We ran DFT-r2SCAN on monoclinic CrTiCO (Cm) (on the lattice of CrTiCN) and found that its magnetic moment is 0.05 μB/atom.

We ran DFT-PBE on alpha-gallium phosphate (P3$_{1}$21) (+1.2% biaxial strain in the (0001) plane) and found that its cell parameter a is 5.070 Å, its c-axis lattice parameter is 11.19 Å, its density ρ is 3.294 g/cc, its mean nearest-neighbour distance is 1.596 Å, its shortest P–neighbor distance in the first coordination shell is 1.547 Å and its longest P bond length in the first coordination shell is 1.548 Å. In experiments on unstrained GaPO4 (P3121), a = 4.903, c = 11.051 Å (291 K, powder X-ray diffraction). In experiments on unstrained GaPO4 (trigonal, P3121), the density is 3.567 g/cm³.

When tetragonal PbCaRu$_{2}$O$_{6}$ (I$\bar{4}$2m) is calculated with WC (remark: doubtful: it includes the strain energy of another functional's geometry), the formation energy per atom is -1.43 eV per atom.

When VCrMo2N4 (P-3m1) (-1.2% biaxial strain in the (0001) plane) is calculated with SevenNet-0 (machine-learned potential), the cell volume per atom is 9.2 Å^3/atom.

When hexagonal HfMoP (P$\bar{6}$2m) is calculated with optB88-vdW (remark: doubtful: it includes the strain energy of another functional's geometry), the formation energy per atom is -0.92 eV per atom.

When hexagonal RbPb$_{2}$PBr$_{2}$ (P$\bar{6}$m2) (-2% biaxial strain in the (0001) plane) is calculated with HSE06@PBE, the calculated electronic band gap is 0.65 eV.

We ran HSE06@PBE on alpha-Al2O3 (R-3c) (-3.6% biaxial strain in the (0001) plane, other dimensions held) and found that its calculated E$_{g}$ (direct) is 8.683 eV. Measurements on unstrained Al2O3 (α, R-3c) find a band gap of 8.8 eV (300 K).

We ran DFT-PBE on chalcopyrite LiInTe2 (I-42d) (+3% biaxial strain in the (001) plane) (remark: without LO-TO splitting) and found that its top zone-centre optical mode is 280 cm⁻¹.

We ran PBE+D3(BJ) on trigonal PbSnP$_{2}$ (P3m1) and found that its formation energy per atom is 0.11 eV per atom.

When YGaN2 (R-3m) is calculated with WC, the formation energy per atom is -0.92 eV per atom.

When orthorhombic scandium tantalate (Cmmm) is calculated with MACE-MPA-0 (machine-learned potential), the cell volume per atom is 12.2 Å^3/atom.

When fluorite hafnia is calculated with DFT-PBE, the density ρ is 10.66 g/cc, the mean nearest-neighbour distance is 2.200 Å, the cell parameter a is 5.081 Å and the mean Hf-site bond distance (CN = 8) is 2.200 Å. Experimentally, HfO2 (Fm-3m) has a density of 10.3 g/cm³ (fluorite, high-temperature phase) and a = 5.08 Å (cubic fluorite).